With r2SCAN, we obtain for tetragonal BaF₁₁Hf₂Li (space group I4/m) a formation enthalpy of -4.04 eV atom⁻¹.

With r2SCAN, we obtain for monoclinic MoNb₃Ta (space group Cm) a width of the photon-energy range with hyperbolic dispersion of 0.00 eV and a mean imaginary part of the interband dielectric function from 800 to 2500 nm of 38.

With r2SCAN+rVV10, we obtain for NaNpI4 (space group C2/m) a volume of 40.8 Å³/atom.

Calculations on PbPa2MoO8 (space group Cmmm) with r2SCAN yield a hole effective mass along a of 18 m₀ and an effective mass of holes in the b direction of 40 m₀.

Calculations on monoclinic Ag₃Br₆Cl₂Mo (space group C2/m) with r2SCAN+U+rVV10 yield a m(Mo) of 2.23 μB and a m(Cl) of -0.15 μB.

With r2SCAN, we obtain for Mn3Te4 (space group C2/m) an average Bader charge of Mn of 0.98 e and an average Bader charge of Te of -0.73 e.

With r2SCAN+rVV10, we obtain for ScI2 (space group P63mc) a volume-specific absorption cross-section σ_abs/V of a small sphere in H₂O (400–700 nm) of 1.7 μm²/μm³ and a volume-specific absorption cross-section σ_abs/V of a small sphere in H₂O (700–1350 nm) of 22 μm²/μm³.

Calculations on tetragonal Pd₉TiZr₂ (space group P4/mmm) with r2SCAN yield a m(Ti) of 0.36 μB.